bare Cu(111) vs. methylated amorphous SiO2 standing in for SiOCH, σ(Si-CH3) = 2.8 nm⁻², σ(OH) = 1.4 nm⁻², initial uptake of dicarbonyl(cyclopentadienyl)cobalt with no inhibitor, precursor gas at 10 Pa by transition-state theory on rev-vdW-DF2//r2SCAN+rVV10 (no better than guessing on published processes) (remark: this method missed its lab check on sticking probabilities; first steps on ideal surfaces, not a film's selectivity; one patch of a glass that a learned potential made; the limits are for a further step that takes 1 s or no time; the slab may have a lower form; this approach missed its lab check on selectivity; uptake on Cu(111) may be too high) => lower bound on log10(r_uptake on Cu(111) / r_uptake on SiOCH) at 150 °C 13.1, lower bound on log10(r_uptake on Cu(111) / r_uptake on SiOCH) at 350 °C 6.9, upper limit of log10 of the uptake rate on Cu(111) over that on SiOCH at 150 °C 18.3, upper limit of log10 of the uptake rate on Cu(111) over that on SiOCH at 350 °C 13.4